Crystal & Symmetry & Method & Result \\
\hline
Sr$_2$RhPd$_3$Ga$_4$ & P-4m2, no. 115 & DFT (r2SCAN) & average net Bader charge per Sr atom 1.41 e; average net Bader charge per Rh atom -0.78 e; average net Bader charge per Pd atom -0.94 e; average net Bader charge per Ga atom 0.20 e \\
Ba2ScAlO5 & Cm & DFT (r2SCAN) & average net Bader charge per Ba atom 1.55 e; average net Bader charge per Sc atom 2.04 e; average net Bader charge per Al atom 2.55 e; average net Bader charge per O atom -1.54 e \\
LaFe$_9$Si$_4$ & I4/mcm, no. 140 & DFT (r2SCAN) & average net Bader charge per La atom 1.54 e; average net Bader charge per Fe atom 0.03 e; average net Bader charge per Si atom -0.44 e \\
Y2(CN2)3 & R-3c & DFT (r2SCAN) & average net Bader charge per Y atom 2.25 e; average net Bader charge per C atom 1.82 e; average net Bader charge per N atom -1.66 e \\